The neutral gold vacancy in B2 MgAu (Mg-rich case, periodic cell with 32 atoms) was studied in SevenNet-l3i5 (machine-learned potential), where its formation enthalpy equals -0.26 eV.
Al4In2WO12 (space group P1) was studied in DFT (PBEsol), where its enthalpy of mixing ΔH_mix from the R-3 end members Al6WO12 and In6WO12 equals 39.99 meV per atom.
L12 Ni3Al was studied in DFT (PBEsol), where its cell length a equals 3.524 angstrom, its density ρ equals 7.708 g/cc, its average nearest-neighbor distance equals 2.492 angstrom and its separation of the closest pair of atoms equals 2.492 angstrom. As measured, it has a = 3.57 Å (γ') and a density of 7.5 g/cm³.
Antimony incorporated on the silicon sublattice (site 3 of 3) in Ti3Ta2Si3 (space group Ama2) (on 1 of 12 sublattice sites) was studied in DFT (r2SCAN), where its density of states within about 0.4 eV of the Fermi energy equals 0.701 states/eV per atom.
LuF3 (space group P-3c1) was studied in DFT (PBEsol), where its calculated band gap Eg equals 7.56 eV.
Within DFT (PBEsol), Nb4CP3 (space group P3m1) is found to have a density of states within about 0.4 eV of the Fermi energy of 0.489 states/eV per atom.
the (11-20) ordered Ga0.75Al0.25P0.75As0.25 surface (space group R3m) (9.7 Å thick film) was studied in DFT (PBEsol), where its average nearest-neighbor distance equals 2.350 angstrom, its slab thickness between the outermost nuclei equals 8.516 angstrom and its separation of the closest pair of atoms equals 2.313 angstrom.
Within PBE+D3(BJ), SnZnSe2 (space group R3m) is found to have a hole effective mass (harmonic mean over directions) of 0.278 m₀.
Within HSE06@PBE, ordered In0.75Ga0.25N (space group Pm) is found to have a calculated widest band gap in the vicinity of the Fermi level of 1.075 eV and a calculated highest occupied to lowest unoccupied eigenvalue gap of 1.075 eV.
Within DFT (PBEsol), a neutral arsenic-on-phosphorus antisite defect in Ga3As2P (space group I-4m2) (supercell size: 30 atoms, reference: pure elements) (remark: doubtful: it includes the strain energy of another functional's geometry) is found to have a formation enthalpy of 0.13 eV.
Pt3Si2 (space group Cmcm) was studied in DFT (r2SCAN) (remark: doubtful: it includes the strain energy of another functional's geometry), where its formation energy from the elements equals -0.66 eV atom⁻¹.
Within LAK, Hf substituting for Ti in Ba2ZrTiO6 (space group Fm-3m) (1 in 4) (remark: doubtful: it includes the strain energy of another functional's geometry) is found to have a ΔE_sub of -1.56 eV.
A sheet of SiAs was studied in GLLB-SC, where its calculated band gap Eg equals 2.80 eV.
Within PET-OMAD-S (machine-learned potential), indium incorporated on the magnesium sublattice in ordered Sc3Mg0.5Cd0.5C (space group Fm-3m) (on 1 of 4 sublattice sites) is found to have a ΔE_sub of -1.80 eV.
Within DFT (PBE), Cd5HgSe2Te4 (space group P3m1) is found to have a calculated highest occupied to lowest unoccupied eigenvalue gap of 0.000 eV.
ScInO3 (space group R3c) was studied in LAK, where its hole effective mass (harmonic mean over directions) equals 2.041 m₀.